Simulation summary

amorphous InGaZnO4 of low density (4.75 g/cm³), In atom (neighbours O at 2.07, 2.10, 2.10 and 2.44 Å; H at 1.80 Å; nearest metal Ga at 3.05 Å; 1.8 Å from the defect) at interstitial H (charge -1; as H on metal; nearest metals In at 1.8 Å, Ga at 3.0 Å, Ga at 3.0 Å, In at 3.0 Å and Zn at 3.1 Å)
functional: LAK on r2SCAN geometries
remark: such values missed their lab check, which had only other elements; a learned potential made the glass; usually not the lowest form at this charge
¹¹⁵In NMR quadrupolar coupling parameter C_Q: 279 MHz
EFG tensor asymmetry: 0.35